[DFT-HSE06] LaAu2Cd2 in I4/mmm: lowest optical phonon at the zone centre (negative if imaginary) = 54.86 cm⁻¹
[DFT-PBEsol] Ga2AlAsN2 in C2221: lowest optical phonon at the zone centre (negative if imaginary) = 111.0 cm⁻¹
[PET-OMat-S (machine-learned potential)] LuWO4 in C2/c: lowest optical phonon at the zone centre (negative if imaginary) = 100.0 cm⁻¹
[PET-OMat-S (machine-learned potential)] GeNiSi in Pnma: lowest optical phonon at the zone centre (negative if imaginary) = 79.32 cm⁻¹
[vdW-DF-cx] ordered RbMg0.5Hg0.5F3 in Fm-3m: lowest optical phonon at the zone centre (negative if imaginary) = 21.95 cm⁻¹
[DFT-PBEsol] hexagonal K3Bi in P63/mmc: lowest optical phonon at the zone centre (negative if imaginary) = 27.01 cm⁻¹
[GFN1-xTB (tight binding)] Si4Ge3Sn in Pmm2: lowest optical phonon at the zone centre (negative if imaginary) = 41.23 cm⁻¹
[BLYP] Ti3Cu in Pm-3m: lowest optical phonon at the zone centre (negative if imaginary) = 136.3 cm⁻¹
[MACE-MPA-0 (machine-learned potential)] Y5OSe4 in I4/m: lowest optical phonon at the zone centre (negative if imaginary) = -164.7 cm⁻¹
[PET-OMat-S (machine-learned potential)] Ti4WC2N3 in R3m: lowest optical phonon at the zone centre (negative if imaginary) = 93.20 cm⁻¹
[DFT-PBEsol] CsTlAg2Br4 in I222: lowest optical phonon at the zone centre (negative if imaginary) = 21.63 cm⁻¹, mean electronic relative permittivity = 4.162, long-wavelength refractive index (mean over directions) = 2.040
[SevenNet-0 (machine-learned potential)] BiTiO3 in P63/mmc: lowest optical phonon at the zone centre (negative if imaginary) = 41.17 cm⁻¹
[DFT-PBEsol] Ca4Pd3PtZn2 in C2: lowest optical phonon at the zone centre (negative if imaginary) = 72.25 cm⁻¹
[DFT-PBEsol] WRhNi2 in I4/mmm: lowest optical phonon at the zone centre (negative if imaginary) = 141.2 cm⁻¹
[r²SCAN+D3(BJ)] C7H4Cl2O in P21, at a pressure of 2 GPa: lowest optical phonon at the zone centre (negative if imaginary) = 25.36 cm⁻¹
[DFT-HSE06] Co4InNi in P-6m2 (remark: doubtful): lowest optical phonon at the zone centre (negative if imaginary) = 66.23 cm⁻¹
[DFT-PBEsol] W6Os7 in R-3m: lowest optical phonon at the zone centre (negative if imaginary) = -61.65 cm⁻¹
[DFT-HSE06] NbIr2 in Fd-3m: lowest optical phonon at the zone centre (negative if imaginary) = -116.3 cm⁻¹
[rVV10] C2H6Hg2O6S2 in C2/c, at a pressure of 1.5 GPa: lowest optical phonon at the zone centre (negative if imaginary) = 28.28 cm⁻¹
[MACE-MPA-0 (machine-learned potential)] Au4AgGa in Cmmm: lowest optical phonon at the zone centre (negative if imaginary) = 51.68 cm⁻¹
[DFT-r2SCAN] Ga2O3 in Pbca: lowest optical phonon at the zone centre (negative if imaginary) = 90.43 cm⁻¹, mean electronic relative permittivity = 4.110, long-wavelength refractive index (mean over directions) = 2.027 [experimental value: Ga2O3 (C2/m): electronic permittivity 3.7 (from n squared); Ga2O3 (β, C2/m): refractive index 1.9 (approximate, near infrared)]
[MACE-MPA-0 (machine-learned potential)] Cd6Ni2Pt in P-3m1: lowest optical phonon at the zone centre (negative if imaginary) = 18.31 cm⁻¹
[MACE-MPA-0 (machine-learned potential)] Ba3P2O2Se6 in P-3m1: lowest optical phonon at the zone centre (negative if imaginary) = -31.84 cm⁻¹
[DFT-PBEsol] Mg2PbF6 in P-31m: lowest optical phonon at the zone centre (negative if imaginary) = 83.93 cm⁻¹
[PET-OMat-S (machine-learned potential)] Zn2MnO3 in P-3m1: lowest optical phonon at the zone centre (negative if imaginary) = 102.7 cm⁻¹
[DFT-PBEsol] NiAgF4 in Cmmm: lowest optical phonon at the zone centre (negative if imaginary) = 48.11 cm⁻¹
[DFT-PBEsol] CuGa2PSe2 in I-4m2: lowest optical phonon at the zone centre (negative if imaginary) = 59.86 cm⁻¹
[DFT-PBEsol] Nb2CoCu in I4/mmm: lowest optical phonon at the zone centre (negative if imaginary) = 112.6 cm⁻¹
[PET-OMat-S (machine-learned potential)] Li2CdSiS2Te2 in C2: lowest optical phonon at the zone centre (negative if imaginary) = 54.02 cm⁻¹
[PET-OMat-S (machine-learned potential)] CaMoF6 in Fm-3m: lowest optical phonon at the zone centre (negative if imaginary) = 34.72 cm⁻¹
[PET-OMat-S (machine-learned potential)] Na3CaYTe4 in P-43m: lowest optical phonon at the zone centre (negative if imaginary) = 21.66 cm⁻¹
[PET-OMat-S (machine-learned potential)] Ce2Pd4CuGa3 in P-4m2: lowest optical phonon at the zone centre (negative if imaginary) = 53.54 cm⁻¹